| Compound | System | Functional | Remark | Result |
|---|---|---|---|---|
| edge-site SiHF-Si bond of a Si10 cluster model of H-terminated Si(100), oxidized in water by a CH3CO3H + HF mixture | 3 more explicit waters, c(etchant) = 1 mol/L, etchant preassembled, oxidation in multiple steps | PBE0-D3(BJ)/SMD//B3LYP-D4 | this method missed its lab check; the change with temperature is unreliable | log10 of the reaction rate per bond in 1/s from the Eyring equation at 80 °C with the preassociated etchant complex at 1 M 1.5 |
| the aqueous cleavage of the Ta-N bond of TaO(OH)2-NHTaO(OH)2 (a cluster model of the oxidised surface of a nitride of Ta) by HO2⁻ (keeping its O-O bond) | 3 further explicit waters, etchant at 1 mol/L, a path on which the metal first binds the new group | ωB97M-V/C-PCM//B3LYP-D4 | this method missed its lab check; the change with temperature is unreliable; the metal has fewer neighbors than in many solids, so may react far more easily than its film; the metal may hold too few waters; ωB97M-V's barriers on metals are below measured ones; forms with a further bridge, which can be much lower, were left out | common logarithm of the transition-state theory (TST) rate per bond per second in 1 molar etchant at 80 °C 3.8 |
| Cd-Te bond oxidation in an aqueous medium with H2O2 as the oxidizing agent (CdTe represented by a Cd(OH)(H2O)2-TeH cluster) | with 3 extra water molecules treated explicitly, 1 mol L⁻¹ etchant, oxidation via a multistep mechanism | PBE0-D3(BJ)/SMD//B3LYP-D4 | this method missed its lab check; the change with temperature is unreliable; B3LYP-D4 and ωB97M-V disagree, so the saddle may be misplaced; the metal has fewer neighbors than in many solids, so may react far more easily than its film; the metal may hold too few waters; ωB97M-V's barriers on metals are below measured ones | common logarithm of the transition-state theory (TST) rate per bond per second in 1 molar etchant at 80 °C 0.7 |
| Sn–O bond cleavage in Sn(OH)F2-OSn(OH)3 (a cluster model of SnO2) by HF together with H3O⁺ in aqueous solution | pathway with the new ligand coordinating to the metal first, 3 additional explicit waters, preformed etchant complex at 1 mol/L | ωB97M-V/C-PCM//B3LYP-D4 | this method missed its lab check; the change with temperature is unreliable; the metal has fewer neighbors than in many solids, so may react far more easily than its film; the metal may hold too few waters; ωB97M-V's barriers on metals are below measured ones; forms with a further bridge, which can be much lower, were left out | log10 of the reaction rate per bond in 1/s from the Eyring equation at 80 °C with the preassociated etchant complex at 1 M 3.8 |
| acid-mediated (H3O⁺) hydrolytic rupture of the Ge–O bond in the oxidized-SiGe model compound Ge(OH)3-OSiH3 in water | associative pathway, 2 additional explicit waters, etchant concentration 1 mol/L | LC-ωPBE-D3(BJ)/SMD//B3LYP-D4 | this method missed its lab check; the change with temperature is unreliable; probably too high, as the hydronium must stay beside the bond | common logarithm of the transition-state theory (TST) rate per bond per second in 1 molar etchant at 80 °C 2.1; common logarithm of the transition-state theory (TST) rate per bond per second in 1 molar etchant at 160 °C 2.3 |
| hydrolytic cleavage of the Si–O bond in aqueous Si(OH)3-OH | 4 additional explicit water molecules, pure water, associative mechanism | r2SCAN-D4/SMD//B3LYP-D4 | this method missed its lab check; the change with temperature is unreliable | per-bond log10 TST rate (rate in s⁻¹) in water alone at T = 80 °C 0.3; per-bond log10 TST rate (rate in s⁻¹) in water alone at T = 160 °C 0.7 |
| the aqueous cleavage of the Si-O bond of Si(OSiH3)(OH)2-OH (a cluster model of SiO2) by H2F3⁻ | 3 further explicit waters, etchant at 1 mol/L, associative path | ωB97M-V/C-PCM//B3LYP-D4 | this method missed its lab check; the change with temperature is unreliable | common logarithm of the transition-state theory (TST) rate per bond per second in 1 molar etchant at 80 °C 4.2 |
| Si-Si bond cleavage in SiH2F-SiH3 (a cluster model of silicon) by OH⁻ in aqueous solution | associative pathway, 3 additional explicit waters, etchant concentration 1 mol/L | ωB97M-V/C-PCM//B3LYP-D4 | this method missed its lab check; rough, as its top isn't a saddle | common logarithm of the transition-state theory (TST) rate per bond per second in 1 molar etchant at 25 °C 6.5 |
| aqueous cleavage of the Si-C bond of SiF3-CH=CH2 (a cluster model of a low-k film, as made or after a plasma) by HF | associative pathway, 3 additional explicit waters, etchant concentration 1 mol/L | r2SCAN-D4/SMD//B3LYP-D4 | this method missed its lab check; the change with temperature is unreliable | common logarithm of the transition-state theory (TST) rate per bond per second in 1 molar etchant at 80 °C -1.3 |
| Si-O bond breaking by acid hydrolysis (H3O⁺, aqueous) in the Si(OH)F2-OSiH3 cluster model of SiO2 | associative pathway, 4 additional explicit waters, etchant concentration 1 mol/L | PBE0-D3(BJ)/SMD//B3LYP-D4 | this method missed its lab check; the change with temperature is unreliable; probably too high, as the hydronium must stay beside the bond | common logarithm of the transition-state theory (TST) rate per bond per second in 1 molar etchant at 80 °C 2.1; common logarithm of the transition-state theory (TST) rate per bond per second in 1 molar etchant at 160 °C 2.2 |
| oxidation of GeH(GeH3)(SiH3)-GeH3 (a cluster analogue of SiGe) at its Ge-Ge linkage by H2O2 in aqueous media | 3 additional explicit water molecules, 1 M etchant, single-step oxidation | ωB97M-V/SMD//B3LYP-D4 | this method missed its lab check; the change with temperature is unreliable; ωB97M-V's barriers for Ge and SiGe are far above those from measured etch rates | common logarithm of the transition-state theory (TST) rate per bond per second in 1 molar etchant at 80 °C -14.2 |
| oxidation of the Ge–Si bond in GeH2(SiH3)-SiH3 (a cluster model of SiGe) by aqueous H2O2 in the presence of HCl | one-step oxidation mechanism, with 3 additional explicit waters, etchant as a preformed complex at 1 M | ωB97M-V/C-PCM//B3LYP-D4 | this method missed its lab check; ωB97M-V's barriers for Ge and SiGe are far above those from measured etch rates | log10 of the reaction rate per bond in 1/s from the Eyring equation at 25 °C with the preassociated etchant complex at 1 M -11.6 |
| oxidation by H2O2 in water of the Si-C bond of Si(OH)2F-CH2SiH3, a molecular model of SiC or SiCO | with 3 extra water molecules treated explicitly, 1 mol L⁻¹ etchant, oxidation via a multistep mechanism | ωB97M-V/C-PCM//B3LYP-D4 | this method missed its lab check; the change with temperature is unreliable; probably too high, as this functional overestimates saddles with a long O-O bond | common logarithm of the transition-state theory (TST) rate per bond per second in 1 molar etchant at 80 °C -10.1 |
| Al–O bond cleavage in AlF2(H2O)-OAl(OH)2(H2O) (a cluster model of Al2O3) by HF2⁻ in aqueous solution | 3 extra explicit H2O, [etchant] = 1 M, incoming ligand coordinates to the metal first | ωB97M-V/C-PCM//B3LYP-D4 | this method missed its lab check; the change with temperature is unreliable; the metal has fewer neighbors than in many solids, so may react far more easily than its film; the metal may hold too few waters; ωB97M-V's barriers on metals are below measured ones; forms with a further bridge, which can be much lower, were left out | common logarithm of the transition-state theory (TST) rate per bond per second in 1 molar etchant at 80 °C 7.5 |
| In-As bond oxidation in an aqueous medium with H2O2 as the oxidizing agent (InAs represented by an In(OH)2(H2O)-AsH2 cluster) | with 6 extra water molecules treated explicitly, 1 mol L⁻¹ etchant, oxidation via a multistep mechanism | PBE0-D3(BJ)/SMD//B3LYP-D4 | this method missed its lab check; the change with temperature is unreliable; the metal has fewer neighbors than in many solids, so may react far more easily than its film; the metal may hold too few waters; ωB97M-V's barriers on metals are below measured ones | common logarithm of the transition-state theory (TST) rate per bond per second in 1 molar etchant at 80 °C -4.2 |
| aqueous cleavage of the Si-N bond of Si(SiH3)(NH2)2-NHSiH3 (a cluster model of silicon-rich nitride) by HF with H3O⁺ | explicit solvation by 3 extra waters, 1 molar etchant in preassociated form, associative channel | PBE0-D3(BJ)/SMD//B3LYP-D4 | this method missed its lab check; the change with temperature is unreliable; probably overstates the barrier, as another protonated group would leave first; ωB97M-V's Si-N barriers are far below those from measured etch rates | log10 of the reaction rate per bond in 1/s from the Eyring equation at 80 °C with the preassociated etchant complex at 1 M 6.6 |
| aqueous cleavage of the Si-Si bond of SiH(OSiH3)2-SiH3 (a cluster model of silicon's native oxide) by F⁻ with NH4⁺ | explicit solvation by 3 extra waters, 1 molar etchant in preassociated form, associative channel | ωB97M-V/C-PCM//B3LYP-D4 | this method missed its lab check; the change with temperature is unreliable; B3LYP-D4 and ωB97M-V disagree, so the saddle may be misplaced | log10 of the reaction rate per bond in 1/s from the Eyring equation at 80 °C with the preassociated etchant complex at 1 M 2.7 |
| Si-C bond scission of SiF3-CH2F by water in aqueous solution (cluster model of an as-made or plasma-exposed low-k film) | 3 additional explicit water molecules, pure water, associative mechanism | LC-ωPBE-D3(BJ)/SMD//B3LYP-D4 | this method missed its lab check; the change with temperature is unreliable | per-bond log10 TST rate (rate in s⁻¹) in water alone at T = 80 °C -7.5; per-bond log10 TST rate (rate in s⁻¹) in water alone at T = 160 °C -5.2 |
| the aqueous cleavage of the Ti-N bond of TiF3-NHTi(OH)3 (a cluster model of the oxidised surface of a nitride of Ti) by H3PO4 | 3 further explicit waters, etchant at 1 mol/L, a path on which the metal first binds the new group | ωB97M-V/C-PCM//B3LYP-D4 | this method missed its lab check; the change with temperature is unreliable; rough, as its top isn't a saddle; the metal has fewer neighbors than in many solids, so may react far more easily than its film; the metal may hold too few waters; ωB97M-V's barriers on metals are below measured ones; forms with a further bridge, which can be much lower, were left out | common logarithm of the transition-state theory (TST) rate per bond per second in 1 molar etchant at 80 °C 8.4; common logarithm of the transition-state theory (TST) rate per bond per second in 1 molar etchant at 160 °C 9.5 |
| oxidation of the Si–Si bond in the silicon cluster model Si(OH)3–SiH2SiH3 by aqueous peracetic acid | with 3 extra water molecules treated explicitly, 1 mol L⁻¹ etchant, oxidation via a multistep mechanism | ωB97M-V/C-PCM//B3LYP-D4 | this method missed its lab check; the change with temperature is unreliable | common logarithm of the transition-state theory (TST) rate per bond per second in 1 molar etchant at 80 °C -0.5 |
| B-O bond-breaking reaction in wet etching of borosilicate glass (modeled as a B(OH)2-OSi(OH)3 cluster) by aqueous OH⁻ | associative pathway, 6 additional explicit waters, etchant concentration 1 mol/L | LC-ωPBE-D3(BJ)/SMD//B3LYP-D4 | this method missed its lab check; the change with temperature is unreliable | common logarithm of the transition-state theory (TST) rate per bond per second in 1 molar etchant at 80 °C 6.0 |
| aqueous cleavage of the In-O bond of In(OH)2(H2O)-OSn(OH)3 (a cluster model of an oxide of In, Ga, Zn or Sn, such as IGZO or ITO) by water | microsolvated by 3 additional waters, hydrolysis in pure water | ωB97M-V/C-PCM//B3LYP-D4 | this method missed its lab check; the change with temperature is unreliable; the metal has fewer neighbors than in many solids, so may react far more easily than its film; the metal may hold too few waters; ωB97M-V's barriers on metals are below measured ones; forms with a further bridge, which can be much lower, were left out | per-bond log10 TST rate (rate in s⁻¹) in water alone at T = 80 °C 6.6; per-bond log10 TST rate (rate in s⁻¹) in water alone at T = 160 °C 7.6 |
| the aqueous cleavage of the Si-O bond of Si(CH3)3-OSi(OH)3 (a cluster model of a silylated oxide or low-k film) by H3PO4 with H3O⁺ | 3 further explicit waters, etchant at 1 mol/L, its parts already together, direct path with no adduct | LC-ωPBE-D3(BJ)/SMD//B3LYP-D4 | this method missed its lab check | log10 of the reaction rate per bond in 1/s from the Eyring equation at 25 °C with the preassociated etchant complex at 1 M -5.7 |
| the aqueous cleavage of the Sn-O bond of Sn(OH)3-OSn(OH)3 (a cluster model of SnO2) by HO2⁻ (keeping its O-O bond) | 3 further explicit waters, etchant at 1 mol/L, a path on which the metal first binds the new group | r2SCAN-D4/SMD//B3LYP-D4 | this method missed its lab check; rough, as its top isn't a saddle; the metal has fewer neighbors than in many solids, so may react far more easily than its film; the metal may hold too few waters; ωB97M-V's barriers on metals are below measured ones; forms with a further bridge, which can be much lower, were left out | common logarithm of the transition-state theory (TST) rate per bond per second in 1 molar etchant at 25 °C 5.1 |
| the aqueous oxidation of the Ge-Ge bond of Ge(GeH3)2(OH)-GeH3 (a cluster model of germanium) by H2O2 with F⁻ | 3 further explicit waters, etchant at 1 mol/L, its parts already together, multistep oxidation | PBE0-D3(BJ)/SMD//B3LYP-D4 | this method missed its lab check; the change with temperature is unreliable; ωB97M-V's barriers for Ge and SiGe are far above those from measured etch rates | log10 of the reaction rate per bond in 1/s from the Eyring equation at 80 °C with the preassociated etchant complex at 1 M -5.3 |
| Si-Si bond cleavage in Si(OH)3-SiH2F (a cluster model of silicon) by OH⁻ in aqueous solution | associative pathway, 3 additional explicit waters, etchant concentration 1 mol/L | DLPNO-CCSD(T)/CBS//B3LYP-D4 plus ωB97M-V/SMD solvation | this method missed its lab check; the change with temperature is unreliable | common logarithm of the transition-state theory (TST) rate per bond per second in 1 molar etchant at 80 °C 5.0 |
| HF + HCl attack on the B-O bond of the borosilicate glass cluster B(OH)F-OSi(OH)3, aqueous phase | explicit solvation by 3 extra waters, 1 molar etchant in preassociated form, associative channel | r2SCAN-D4/SMD//B3LYP-D4 | this method missed its lab check; the change with temperature is unreliable; rough, as its top isn't a saddle | log10 of the reaction rate per bond in 1/s from the Eyring equation at 80 °C with the preassociated etchant complex at 1 M 7.5 |
| aqueous oxidation of the Si-Si bond of SiF-Si at a corner of a ten-atom cage cut from silicon and capped with H, as on a (111) face (a cluster model of silicon) by H2SO5 | one-step oxidation mechanism, with 3 additional explicit waters, etchant as a preformed complex at 1 M | PBE0-D3(BJ)/SMD//B3LYP-D4 | this method missed its lab check; the change with temperature is unreliable | log10 of the reaction rate per bond in 1/s from the Eyring equation at 80 °C with the preassociated etchant complex at 1 M -3.8; log10 of the reaction rate per bond in 1/s from the Eyring equation at 130 °C with the preassociated etchant complex at 1 M -3.0 |
| the aqueous cleavage of the Si-O bond of Si(CH3)(OH)2-OSiH3 (a cluster model of a low-k organosilicate) by HF2⁻ | 6 further explicit waters, etchant at 1 mol/L, associative path | PBE0-D3(BJ)/SMD//B3LYP-D4 | this method missed its lab check; the change with temperature is unreliable | common logarithm of the transition-state theory (TST) rate per bond per second in 1 molar etchant at 80 °C 2.0 |
| Si-Si bond scission of the C-doped Si model cluster Si(OH)3-SiH2CH3 by HF2⁻ in water | associative pathway, 3 additional explicit waters, etchant concentration 1 mol/L | ωB97M-V/C-PCM//B3LYP-D4 | this method missed its lab check; the change with temperature is unreliable | common logarithm of the transition-state theory (TST) rate per bond per second in 1 molar etchant at 80 °C -1.2 |
| aqueous cleavage of the Hf-O bond of Hf(OH)3-OTi(OH)3 (a cluster model of doped or mixed HfO2) by acid hydrolysis with H3O⁺ | 3 extra explicit H2O, [etchant] = 1 M, hydrolysis pathway | LC-ωPBE-D3(BJ)/SMD//B3LYP-D4 | this method missed its lab check; the change with temperature is unreliable; the metal has fewer neighbors than in many solids, so may react far more easily than its film; the metal may hold too few waters; ωB97M-V's barriers on metals are below measured ones; forms with a further bridge, which can be much lower, were left out | common logarithm of the transition-state theory (TST) rate per bond per second in 1 molar etchant at 80 °C 2.4; common logarithm of the transition-state theory (TST) rate per bond per second in 1 molar etchant at 160 °C 4.2 |
| aqueous Si(OH)2F-OSi(OH)3 + F⁻ reaction (Si–O cleavage, SiO2 cluster model) | without additional explicit water molecules, etchant 1 mol L⁻¹, associative route | LC-ωPBE-D3(BJ)/SMD//B3LYP-D4 | this method missed its lab check; the change with temperature is unreliable; with so few waters the barrier may be far off | common logarithm of the transition-state theory (TST) rate per bond per second in 1 molar etchant at 80 °C 2.1 |